DFT results

Within HSE06, W2Rh3Zn (P4/mmm) is found to have an electronic density of states near the Fermi level (within about 0.2 eV) of 0.407 states/eV per atom.
Within PBEsol+DMFT, CsCrP2S7 (C2) is found to have a largest persistent d-electron local moment in the paramagnet of 3.136 μB and a highest instantaneous on-site magnetic moment of the d electrons of 3.333 μB.
Within HSE06, a neutral manganese-on-zirconium antisite defect (Mn_Zr) in hexagonal Sc3Zr3MnSb2 (P-62m) (27-atom supercell, elemental reference states) (remark: doubtful: it includes the strain energy of another functional's geometry) is found to have a formation energy E_f of -0.01 eV.
Within r2SCAN, orthorhombic Ir4CuPd3 (C222) is found to have a volume per atom of 14.1 Å³/atom.